At the r2SCAN+rVV10 level, InSe (0001) (P63/mmc)/Cs2S3 (110) shows an interfacial work of separation of 0.21 J/m^2, a minimum atom–atom distance between film and substrate of 3.36 Å and an interfacial dipole shift of 0.75 eV.

At the r2SCAN+rVV10 level, cubic C (100)/ferroelectric orthorhombic HfO2 (100) shows an interfacial work of separation of 2.95 J/m^2, a minimum atom–atom distance between film and substrate of 1.43 Å and an interfacial dipole shift of 1.40 eV.

According to r2SCAN+rVV10, Ti2AlC (0001)/Ga (100) has an interfacial work of separation of 3.58 J/m^2, a minimum atom–atom distance between film and substrate of 2.63 Å and a work function difference (Ti2AlC minus Ga) of 0.27 eV.

According to r2SCAN+rVV10, P63/mmc Hf(10-11) on Im-3m Na(100) has an interfacial work of separation of 1.23 J/m^2, a minimum atom–atom distance between film and substrate of 3.20 Å and a work function difference (Hf minus Na) of 1.49 eV.